With rVV10, we obtain for C28H16S2 (P2_1/c, no. 14) (under 4.5 GPa) a lowest Γ-point phonon frequency excluding acoustic modes (imaginary reported as negative) of 31.04 cm^-1. Calculations on Fe2Pd8Pt (C2/m, no. 12) with MACE-MPA-0 (machine-learned potential) yield a G_H of 62.15 GPa, a Hill-averaged Young's modulus of 166.3 GPa, a Voigt-Reuss-Hill Poisson ratio ν_VRH of 0.338, a longitudinal wave velocity of the polycrystalline aggregate of 4.656 km s⁻¹, an aggregate shear-wave velocity V_S of 2.304 km s⁻¹ and a θ_D^el of 312.7 K.